DFT results

compound & space group & case & method & remark & γ$_{surf}$ [J m⁻²] \\
\hline
Cd3BeSe4 & I-42m & (110) surface & r2SCAN meta-GGA & - & 0.39 \\
M'-YTaO4 & P2/c & (11-1) surface & r2SCAN meta-GGA & - & 0.97 \\
AlTa$_3$ & Pm-3n, no. 223 & (211) slab & r2SCAN meta-GGA & - & 2.26 \\
Bi$_5$HgNa$_6$ & Cmmm, no. 65 & (132) slab & r2SCAN meta-GGA & - & 0.29 \\
CdAl12O19 & P63/mmc & (10-12) surface & r²SCAN+rVV10 & - & 2.66 \\
AgPN$_2$ & I-42d, no. 122 & (213) slab & r²SCAN+rVV10 & may be polar & 1.92 \\
FePO$_4$ & Imma, no. 74 & (110) slab & r²SCAN+U & - & 0.89 \\
Y2InGa2 & P4/mbm & (210) surface & r2SCAN meta-GGA & - & 1.22 \\
Mg$_2$Si$_2$As$_3$P & C2, no. 5 & (11-1) slab & r2SCAN meta-GGA & - & 0.77 \\
WTi$_4$C$_5$ & I4/m, no. 87 & (310) slab & r2SCAN meta-GGA & - & 1.60 \\
AlBa$_2$ & C2/m, no. 12 & (401) slab & r²SCAN+rVV10 & - & 0.41 \\
Al$_2$Cu$_2$NbTa & Amm2, no. 38 & (211) slab & r2SCAN meta-GGA & - & 2.41 \\
In$_{11}$S$_{16}$ & P-4m2, no. 115 & (001) slab & r²SCAN+rVV10 & - & 0.40 \\
Bi$_3$SbTe$_2$ & C2/c, no. 15 & (021) slab & r²SCAN+rVV10 & - & 0.37 \\
ZnSr$_2$SbP & Cmc2$_1$, no. 36 & (021) slab & r²SCAN+rVV10 & - & 0.74 \\
CdAg$_2$SiSeS$_3$ & Cm, no. 8 & (001) slab & r2SCAN meta-GGA & - & 0.32 \\